When LiAgBi2Se4 (P2/m) is calculated with PET-OMat-S (machine-learned potential), the bulk modulus B_0 is 47 GPa.
We ran DFT (r2SCAN) on Cu2AlBSe4 (I-4) and found that its bulk modulus B_0 is 83 GPa.
We ran DFT (PBEsol) on In2SnO (P63/mmc) and found that its bulk modulus B_0 is 61 GPa.
We ran MACE-MPA-0 (machine-learned potential) on Ru2CuAl6 (Immm) and found that its bulk modulus B_0 is 103 GPa.